Ge (space group Fd-3m) (under a constant hydrostatic tension of 2 GPa, in tension along [111], other stresses relaxed, stress and strain counted from the hydrostatic state) was studied in r²SCAN, where its strain perpendicular to both the pulling direction and [1-10] at 15% axial extension equals -0.8 %, its strain perpendicular to both the pulling direction and [1-10] at 16% axial extension equals -0.8 %, its strain perpendicular to both the pulling direction and [1-10] at 17.5% axial extension equals -0.8 % and its strain perpendicular to both the pulling direction and [1-10] at 20% axial extension equals -0.7 %. Diffusion of interstitial He in Cu (space group Fm-3m, #225) was studied in r2SCAN + harmonic transition-state theory (remark: not checked against measurements; rough, as the barrier is comparable to kT; most of the impurity would be trapped at vacancies, so a measured diffusivity would be lower), where its log10 of the diffusion coefficient in m²/s at 100 °C equals -7.6, its log10 of the diffusion coefficient in m²/s at 400 °C equals -7.2, its log10 of the diffusion coefficient in m²/s at 800 °C equals -7.0, its activation energy for diffusion from the Arrhenius slope at 400 °C equals 0.07 eV and its log10 D0 (D0 in m²/s, T = 400 °C) equals -6.7.